compound  space group  theory  shear modulus [GPa]  Young's modulus [GPa]
Sc3ZrN4  Pm-3m  DFT (r2SCAN)  177  423
ScCuPbTe3  Cmcm  r²SCAN+rVV10  15  41
SnRuMn  P4/nmm  DFT (r2SCAN)  35  94
NaAl2GeAs  P3m1  r²SCAN+rVV10  33  79
Ga2AuLiTe4  I-42m  r²SCAN+rVV10  17  45
Nb4PbO6  P4/mmm  DFT (r2SCAN)  101  261
Cd3Ag  Pmmn  DFT (r2SCAN)  28  75
Cu2Gd2O5  Pbam  DFT (r2SCAN)  51  138
SnHfS3  R-3  DFT (r2SCAN)  14  36
ScZr4NbN6  C2/m  DFT-PBEsol  164  409
OsAl2  I4/mmm  DFT (r2SCAN)  157  376
Al4Ir3Os  Im-3m  DFT (r2SCAN)  150  377
LuB3C  P4/mbm  DFT (r2SCAN)  117  297
Be6Ru2La  Cmmm  DFT-PBEsol  81  200
ordered In1.5Al0.5TiSe5  Cm  r²SCAN+rVV10  22  56
delafossite CoCuO2  R-3m  r²SCAN+U  74  199